In2P3N7 in #113 by a fit to the RPA's screening (on r2SCAN's bands) => screening parameter μ 1.44 Å⁻¹
ordered Mg0.8Zn0.2S in #87 by r²SCAN => magnetic moment 0.0 μ_B/atom
calcium magnesium nitride (CaMg2N2) in #164, (01-11) surface by r²SCAN => surface energy σ 1.0 J/m²
ZnK2Se2 in #72, neutral zinc vacancy, Zn-rich by r2SCAN+rVV10 => E_f 3.3 eV
SnMg14Te16 in #8 by r2SCAN+rVV10 => average volume per atom 34 Å3/atom
Sn2Pd2IrOsHf4AsTe in #160 by r²SCAN => ΔH_f -0.7 eV atom⁻¹
V2NiCa2O9 in #2 by r2SCAN+U => average volume per atom 13 Å3/atom
ZrSiSb in #139 by r²SCAN => ΔH_f -0.6 eV atom⁻¹
YZr2N in Cmmm, (041) surface by r²SCAN => work function φ 2.7 eV
Al3ZnMg8Ag4Te16 in #1 by r²SCAN => ΔH_f -0.7 eV atom⁻¹
BeLaGe in #194 by r²SCAN => ρ 5.82 g/cm3, energy relative to competing phases -18 meV per atom, cohesive energy 4.56 eV atom⁻¹, Fermi-level density of states 0.48 per eV per atom
Mn23B2C4 in Imm2 by r²SCAN => ΔH_f 0.0 eV atom⁻¹